{"compound": "forsterite (Mg2SiO4)", "system": "Cl in an interstitial position", "method": "the study of a defect (r²SCAN, against HSE06's band edges)", "defect formation energy at mid-gap under the most favorable growth conditions [eV]": 5.04, "interstitial incorporation energy of chlorine from its elemental phase, with the Fermi level at the centre of the band gap [eV]": 3.84}
{"compound": "Ca25NiS24", "space_group": "Immm", "system": "neutral S vacancy, S-rich", "method": "r²SCAN", "ΔEf [eV]": 5.03}
{"compound": "CsInRu(CN)6", "space_group": "F-43m", "method": "r²SCAN", "magnetic moment per atom [Bohr magnetons per atom]": 0.00}
{"compound": "Zr2VW2ReO16", "space_group": "P-1", "method": "r²SCAN+rVV10", "K0 [GPa]": 114}
{"compound": "Hg3Cd7F20", "space_group": "C2/m", "method": "r²SCAN+rVV10", "ρ [g cm⁻³]": 7.41, "ΔE vs. competing phases [meV atom⁻¹]": 4, "E_coh per atom [eV/atom]": 3.24}
{"compound": "CaPtSiO5", "space_group": "P-1", "system": "compare: mixture", "method": "PBEsol against the same mixture relaxed again", "formation energy with respect to competing phases (PBEsol) [meV atom⁻¹]": 47}
{"compound": "Sr2Ca4OF10", "space_group": "R-3m", "method": "r²SCAN", "ρ [g cm⁻³]": 3.70, "E_coh per atom [eV/atom]": 5.45}
{"compound": "Mn4As3Te", "space_group": "Cmmm", "method": "r²SCAN", "magnetic moment per atom [Bohr magnetons per atom]": 2.11}
{"compound": "PbAl2S3", "space_group": "P-31m", "method": "r²SCAN", "modulus of elasticity in shear [GPa]": 21, "Young modulus [GPa]": 54}
{"compound": "ScWRu2", "space_group": "Fm-3m", "method": "r²SCAN", "enthalpy of formation [eV/atom]": -0.27}
{"compound": "KNaSn2O3", "space_group": "P213", "method": "r²SCAN+rVV10", "average volume per atom [A^3/atom]": 18.3}
{"compound": "CsPt5Ga8", "space_group": "P4/mmm", "method": "r²SCAN", "magnetic moment per atom [Bohr magnetons per atom]": 0.00}
{"compound": "Co2ZnGa4Ge", "space_group": "P42/m", "method": "rev-vdW-DF2", "magnetic moment per atom [Bohr magnetons per atom]": 0.00}
{"compound": "Sr2FeTiO6", "space_group": "I4/m", "method": "HSE", "calculated band gap [eV]": 1.19}
{"compound": "Ta3VP4", "space_group": "Pmm2", "method": "r²SCAN", "modulus of elasticity in shear [GPa]": 124, "Young modulus [GPa]": 310}
{"compound": "Hf2Zr2Tl2C3", "space_group": "P-3m1", "method": "r²SCAN", "enthalpy of formation [eV/atom]": -0.75}
{"compound": "Ac2MgTiS6", "space_group": "P21/c", "method": "r²SCAN+rVV10", "K0 [GPa]": 77}
{"compound": "Fe4Co5", "space_group": "I4/mmm", "method": "r²SCAN", "enthalpy of formation [eV/atom]": -0.14}
{"compound": "HfAs2O7", "space_group": "C2", "method": "r²SCAN", "ΔE vs. competing phases [meV atom⁻¹]": 8}
{"compound": "BiAsO4", "space_group": "P21/m", "method": "a fit to the RPA's screening (on r²SCAN's bands)", "reciprocal screening length [Å⁻¹]": 1.32}
{"compound": "MgCd2O3", "space_group": "P-3m1", "method": "r²SCAN", "modulus of elasticity in shear [GPa]": 66, "Young modulus [GPa]": 172}
{"compound": "Cs4Ge9", "space_group": "I4mm", "method": "HSE", "calculated band gap [eV]": 2.04}
{"compound": "6H-RbMgCl3", "method": "HSE", "calculated minimum vertical gap between the valence and conduction bands [eV]": 6.34}
{"compound": "Y3Co2Al3H", "space_group": "Amm2", "method": "r²SCAN+rVV10", "magnetic moment per atom [Bohr magnetons per atom]": 0.22}